Calculated properties

r²SCAN with spin–orbit coupling run on In4S3 [#58], hole transport (remark: The undoped crystal's own electrons and holes change the coefficient by 10 μV/K or more up to 10¹⁸ per cm³ at 900 K, and the second set's often at heavier doping and lower temperature too. Those values hang on the gap, and on giving electrons and holes the same relaxation time. r2SCAN usually makes a gap too narrow. HSE06 gives these bands a gap of 1.03 eV) finished: Seebeck coefficient at 600 K (doping 1e+18 per cm³) = 512 μV/K, Seebeck coefficient at 600 K (doping 1e+19 per cm³) = 318 μV/K, Seebeck coefficient at 600 K (doping 1e+20 per cm³) = 154 μV/K, Seebeck coefficient at 600 K (doping 1e+21 per cm³) = 48 μV/K
DFT (r2SCAN) run on Gd2Zr2O7 [#12], at T = 300 K finished: frequency below which heat is carried (50%) = 47 cm-1, frequency below which heat is carried (90%) = 171 cm-1
DFT (r2SCAN) run on CaGe2NbO7 [#5], at T = 300 K finished: frequency below which heat is carried (50%) = 92 cm-1, frequency below which heat is carried (90%) = 334 cm-1
r²SCAN+rVV10 and PBEsol+U run on MgMn3Te4 [#115] finished: static dielectric constant = 8.5
DFT (r2SCAN) run on Cu2ZnSnSe2S2 [#42], at T = 300 K finished: lattice thermal conductivity = 7.2 W/(m K), isotopically pure lattice thermal conductivity = 7.3 W/(m K), lattice thermal conductivity in 100 nm grains = 3.0 W/(m K), lattice thermal diffusivity = 4.0 mm²/s, isochoric heat capacity = 1.81 MJ/(m³ K), heat capacity weighted anharmonic linewidth percent of frequency = 2.4
DFT (r2SCAN) run on Pt2Sn3 [#194] finished: rms displacement at 298 K (Pt, c) = 0.078 Å, rms displacement at 298 K (Pt, perpendicular to c) = 0.097 Å, rms displacement at 298 K (Sn, c) = 0.087 Å, rms displacement at 298 K (Sn, perpendicular to c) = 0.088 Å
DFT (r2SCAN) run on LuYO3 [C2] finished: largest Pockels coefficient = 0.23 pm/V, largest n3r = 1.74 pm/V, largest n3r over the permittivity along the field = 0.14 pm/V
r²SCAN+rVV10 run on SrCaCdP2 [Cmc21], at 600 K finished: median free path (heat carriers) = 23 nm, median speed (heat carriers) = 2.6 km/s, median lifetime (heat carriers) = 7.2 ps
DFT (r2SCAN) run on LaAuSn [#216] finished: mean phonon frequency (La) = 118 cm-1, mean phonon frequency (Au) = 72 cm-1, mean phonon frequency (Sn) = 107 cm-1
DFT (PBEsol) run on MnRh4Zn3 [#47] finished: electron phonon coupling lambda (carriers by spin, minority) = 0.18, transport electron phonon coupling (carriers by spin, minority) = 0.19
DFT (r2SCAN) run on BaSrZn2O2Se2 [#156] (remark: signs depend on the cell's orientation) finished: piezoelectric stress coefficient (e15) = -0.36 C/m², piezoelectric stress coefficient (e22) = 0.00 C/m², piezoelectric stress coefficient (e31) = -0.25 C/m², piezoelectric stress coefficient (e33) = 0.07 C/m²
DFT (r2SCAN) run on layered perovskite Sr2Nb2O7 [#36], XPS Sr 3d signal, reference: strontium, in space group 225 finished: binding energy from the valence band top = 131.10 eV, binding energy shift = -3.10 eV, initial state part of the shift = -4.83 eV, screening part of the shift = 1.73 eV
HSE06 with spin–orbit coupling run on Zr3Pt4Sb4 [#121], negative charge carriers (e⁻) finished: Seebeck coefficient at 300 K (doping 1e+18 per cm³) = -448 μV/K, Seebeck coefficient at 300 K (doping 1e+19 per cm³) = -257 μV/K, Seebeck coefficient at 300 K (doping 1e+20 per cm³) = -122 μV/K, Seebeck coefficient at 300 K (doping 1e+21 per cm³) = -58 μV/K
DFT (r2SCAN) run on NdSbO4 [#14] finished: mean on site force constant (Nd) = 221 N/m, mean on site force constant (Sb) = 553 N/m, mean on site force constant (O) = 214 N/m
r²SCAN+rVV10 run on Zn3In2F8 [#12], at T = 300 K finished: lattice thermal conductivity = 1.6 W/(m K), isotopically pure lattice thermal conductivity = 1.6 W/(m K), lattice thermal conductivity in 100 nm grains = 1.3 W/(m K), lattice thermal diffusivity = 0.72 mm²/s, isochoric heat capacity = 2.25 MJ/(m³ K), heat capacity weighted anharmonic linewidth percent of frequency = 5.7
hybrid DFT (HSE06) run on Na5TbMo4O16 [#88] finished: electronic permittivity = 3.02, refractive index = 1.74, birefringence = 0.015, reflectance below the gap = 0.073, electronic polarisability = 35.3 Å³ per formula unit